1. Bi6Sn3CeLa2 (space group C2/m, monoclinic): PBEsol average distance from La to its 12 nearest neighbors 3.438 angstrom, average distance from Ce to its 12 nearest neighbors 3.408 angstrom